Task: estimate the PET-MAD-S 1.6 (machine-learned potential) result for cubic W6SiAs (Pm-3, No. 200).
Answer: shear modulus (Hill average) 129.7 GPa, Young's modulus (Hill average) 330.2 GPa, elastic constant C11 463.6 GPa, elastic constant C12 131.3 GPa, elastic constant C44 109.9 GPa and Poisson's ratio (Hill average) 0.273

Task: estimate the r2SCAN meta-GGA result for tetragonal BaCaZn (P4/mmm, No. 123).
Answer: resistivity from phonons at 300 K (in the basal plane) 27.81 μΩ cm, resistivity from phonons at 300 K (along c) 48.09 μΩ cm, electron-phonon coupling constant λ 0.359 and electrons' mean free path at 300 K 6.622 nm

Task: estimate the DFT (PBEsol) result for tetragonal MnIr3 (P4/mmm, No. 123) (+2.25% biaxial strain in (110), no Poisson relaxation) (remark: not the ground state).
Answer: density of states within about 0.4 eV of the Fermi level 1.049 states/eV per atom, highest zone-centre vibration of the computed cell 232.2 cm⁻¹, largest spin moment on one atom 2.631 μB, energy relative to the unstrained cell 30.79 meV/atom and mean in-plane stress, positive in tension 15.23 GPa

Q: What does r2SCAN meta-GGA give for cubic Pt3Rh (Pm-3m, No. 221)?
A: The density of states within about 0.2 eV of the Fermi level is 1.706 states/eV per atom and the mean Fermi velocity is 3.584 10⁵ m/s.